Computed values

* monoclinic Ga2 Hf2 Pt1 (C2/m, #12): r²SCAN+SOC (remark: doubtful: it includes the strain energy of another functional's geometry) ΔHf -0.78 eV per atom
* trigonal Ga2 Mg2 S2 Se3 (P3̄m1, #164): rVV10 ΔHf -1.01 eV per atom
* monoclinic Au7 Ga2 In2 (C2/m, #12): DFT (PBEsol) ΔHf -0.15 eV per atom
* tetragonal Hf1 Mo4 N4 Ti3 (I4mm, #107): DFT (PBEsol) ΔHf -1.18 eV per atom
* tetragonal Ba2 La4 O2 Sb3 (I4/mmm, #139): DFT (r2SCAN) ΔHf -1.99 eV per atom
* tetragonal Ru5 Si4 Ti1 (P4/mmm, #123): GAM (remark: doubtful: it includes the strain energy of another functional's geometry) ΔHf -1.16 eV per atom
* cubic In1 Mg4 Pt4 Zn3 (P4̄3m, #215): DFT (r2SCAN) ΔHf -0.56 eV per atom
* tetragonal Fe1 Ni2 Pt1 (I4/mmm, #139): DFT (PBEsol) ΔHf -0.13 eV per atom
* tolbachite (cupric chloride), ultrathin sheet, 1 monolayer: rev-vdW-DF2 ΔHf -0.59 eV per atom
* orthorhombic Al2 Ru1 (Fddd, #70): hybrid DFT (HSE06) (remark: doubtful: it includes the strain energy of another functional's geometry) ΔHf -0.88 eV per atom
* monoclinic Ag1 Au3 Sb1 (C2/c, #15): r²SCAN-L (remark: doubtful: it includes the strain energy of another functional's geometry) ΔHf 0.08 eV per atom
* Sc3GaN4 (C2/c): PET-MAD-S 1.6 (machine-learned potential) ΔHf -1.69 eV per atom
* monoclinic As3 Ba2 Mn2 P1 Rh2 (C2, #5): DFT (r2SCAN) (remark: doubtful: it includes the strain energy of another functional's geometry) ΔHf -0.75 eV per atom
* tetragonal La2 Pd4 Sb3 Sc1 (P4̄m2, #115): SCAN ΔHf -1.09 eV per atom
* monoclinic Li1 O6 Ru1 Sc1 Ti1 (P2₁, #4): SevenNet-l3i5 (machine-learned potential) ΔHf -2.36 eV per atom
* VCr3Rh20 (Fmm2): hybrid DFT (HSE06) ΔHf 0.04 eV per atom
* FeCo3Pd2 (P3m1): PET-OMat-S (machine-learned potential) ΔHf 0.06 eV per atom
* orthorhombic Ge1 Nb1 Ta4 (Amm2, #38): PET-OMat-S (machine-learned potential) ΔHf -0.10 eV per atom
* La2PtPd (R-3m): DFT (PBEsol) ΔHf -0.86 eV per atom
* monoclinic Pb3 Se1 Sn3 Te5 (P2/m, #10): MS2 (remark: doubtful: it includes the strain energy of another functional's geometry) ΔHf -0.33 eV per atom
* Sb2SSeTe (C2/m): r²SCAN+D4+SOC (remark: doubtful: it includes the strain energy of another functional's geometry) ΔHf -0.24 eV per atom
* Cr4N (Fdd2): DFT (r2SCAN) ΔHf 0.10 eV per atom
* orthorhombic As2 Ni1 Pd1 Y2 (Pmc2₁, #26): DFT (r2SCAN) (remark: doubtful) ΔHf -1.24 eV per atom
* monoclinic Ca4 Ir1 Zn1 (C2/c, #15): DFT (r2SCAN) (remark: doubtful: it includes the strain energy of another functional's geometry) ΔHf -0.28 eV per atom